PBEsol (partly with r2SCAN force constants) + T-matrix and Boltzmann transport gives a substitutional boron impurity at the zinc site in zinc-blende ZnSe (charge +1, no free-carrier scattering, 1e20 defects/cm³) (remark: the same calculation in r2SCAN missed its lab check on dopants that give free carriers; the defect's scattering is probably a little low) a lattice thermal conductivity at 200 K of 22.1 W/(m K), a lattice thermal conductivity at 400 K of 11.0 W/(m K) and a lattice thermal conductivity at 600 K of 7.00 W/(m K).

HSE06 (partly with r2SCAN force constants) + T-matrix and Boltzmann transport gives the point defect Ni_C in 4H-silicon carbide (4H polytype, quasi-cubic (k) C site, charge +2, Ni relaxed off the site, like an interstitial beside a vacancy, no free-carrier scattering, 1e20 defects/cm³, averaged over directions) (remark: the same calculation in r2SCAN missed its lab check on dopants that give free carriers; the defect's scattering is probably a little low; from a small supercell, whose images affect the defect strongly) a lattice thermal conductivity at 200 K of 222 W/(m K), a lattice thermal conductivity at 400 K of 110 W/(m K) and a lattice thermal conductivity at 600 K of 79.3 W/(m K).

HSE06 (partly with r2SCAN force constants) + T-matrix and Boltzmann transport gives interstitial N in MgO (Fm-3m) (charge -1, no free-carrier scattering, 1e20 defects/cm³) (remark: the same calculation in r2SCAN missed its lab check on dopants that give free carriers; the defect's scattering is probably a little low) a lattice thermal conductivity at 200 K of 57.1 W/(m K), a lattice thermal conductivity at 400 K of 30.9 W/(m K) and a lattice thermal conductivity at 600 K of 20.7 W/(m K).

r2SCAN + T-matrix and Boltzmann transport gives the point defect N_O in β-gallium(III) oxide (C2/m) (threefold (two tetrahedral Ga neighbors) O site, neutral, 1 unpaired electron, 1e20 defects/cm³, averaged over directions) (remark: this method missed its lab check; leaves out scattering by the defect's spin or reorientation) a lattice thermal conductivity at 200 K of 30.9 W/(m K), a lattice thermal conductivity at 400 K of 13.2 W/(m K) and a lattice thermal conductivity at 600 K of 8.49 W/(m K).

r2SCAN + T-matrix and Boltzmann transport predicts that the point defect Be_B in c-boron nitride (charge -1, no free-carrier scattering, 1e20 defects/cm³) (remark: this method missed its lab check on dopants that give free carriers; the defect's scattering is probably a little low) has a lattice thermal conductivity at 200 K of 1410 W/(m K), a lattice thermal conductivity at 400 K of 524 W/(m K) and a lattice thermal conductivity at 600 K of 376 W/(m K).

PBEsol (partly with r2SCAN force constants) + T-matrix and Boltzmann transport gives Au on Ga's site in zinc-blende GaAs (F-43m) (charge -2, no free-carrier scattering, 1e20 defects/cm³) (remark: the same calculation in r2SCAN missed its lab check on dopants that give free carriers; the defect's scattering is probably a little low; from a small supercell, whose images affect the defect strongly) a lattice thermal conductivity at 200 K of 25.9 W/(m K), a lattice thermal conductivity at 400 K of 15.0 W/(m K) and a lattice thermal conductivity at 600 K of 10.5 W/(m K).

HSE06 (partly with r2SCAN force constants) + T-matrix and Boltzmann transport gives the point defect Fe_i in cubic diamond (carbon) (charge -2, no free-carrier scattering, 1e20 defects/cm³) (remark: the same calculation in r2SCAN missed its lab check on dopants that give free carriers; from a small supercell, whose images affect the defect strongly) a lattice thermal conductivity at 200 K of 880 W/(m K), a lattice thermal conductivity at 400 K of 371 W/(m K) and a lattice thermal conductivity at 600 K of 321 W/(m K).

HSE06 (partly with r2SCAN force constants) + T-matrix and Boltzmann transport gives the point defect Mn_Al in aluminum nitride (charge +2, 2 unpaired electrons, no free-carrier scattering, 1e20 defects/cm³, averaged over directions) (remark: the same calculation in r2SCAN missed its lab check on dopants that give free carriers; the defect's scattering is probably a little low; leaves out scattering by the defect's spin or reorientation) a lattice thermal conductivity at 200 K of 313 W/(m K), a lattice thermal conductivity at 400 K of 142 W/(m K) and a lattice thermal conductivity at 600 K of 95.5 W/(m K).